Simulation summary

Sr₆CdSn(BO₃)₆ [No. 148] by r²SCANh → energy of formation -2.8 eV per atom
Cs2Mg3SnP4 [Cm] by r²SCAN+rVV10 → energy of formation -0.7 eV per atom
Li₂Sn₂S₃ [No. 2] by r²SCAN+rVV10 → energy of formation -0.9 eV per atom
Ca₇W₄O₁₉ [No. 12] by r²SCANh → energy of formation -2.9 eV per atom
Sc₆In₂N [No. 225] by r²SCAN → energy of formation -0.8 eV per atom
LiYSiO4 [P21/c] by r²SCAN → energy of formation -3.3 eV per atom
Ca₅Ni₂Sb [No. 140] by r²SCAN → energy of formation -0.4 eV per atom
Nb₁₅MoO₄₀F [No. 5] by r²SCAN → energy of formation -2.8 eV per atom
Gd₃SbO₇ [No. 63] by r²SCAN → energy of formation -3.2 eV per atom
YCuSi₂ [No. 12] by r²SCAN → energy of formation -0.6 eV per atom
La₃WO₇ [No. 63] by HSE → energy of formation -3.1 eV per atom
Lu₂O₂(O₂) [No. 12] by r²SCAN → energy of formation -3.2 eV per atom